DFT results

When Er2Zr2O7 (fluorite, Fm-3m) is measured, the density is 7.471 g/cm³ (ceramic, theoretical density). We ran DFT-PBEsol on Er2Zr2O7 in C2/m and found that its a is 6.897 angstrom, its length of lattice vector b is 9.339 angstrom, its c-axis lattice parameter is 5.525 angstrom, its theoretical density is 5.951 g/cm^3, its mean NN distance is 2.021 angstrom and its interaxial angle β in the conventional cell is 99.53 degrees.
When Al_{Ga} in In2Ga2P3As in Fmm2 (1 out of 8) is calculated with DFT-r2SCAN, the a is 8.067 angstrom, the length of lattice vector b is 8.098 angstrom, the c-axis lattice parameter is 11.52 angstrom, the average distance from the dopant site to its 4 nearest neighbors is 2.412 angstrom and the change in average atomic volume is 0.025 %.